Calculated properties

According to harmonic transition-state theory on rev-vdW-DF2, BCl₃* → BCl₂* + Cl* on Rh(211) (remark: this method missed its lab check on barriers) has a log10 of the forward rate constant in s⁻¹ at 200 °C of 12.1, a log10 of the forward rate constant in s⁻¹ at 300 °C of 12.3, a log10 of the forward rate constant in s⁻¹ at 400 °C of 12.3, a log10(k_rev/s⁻¹) at 300 °C, per site at unit coverages of 3.7 and a common logarithm of the reaction probability per molecule striking the surface from the gas at 300 °C of 0.0.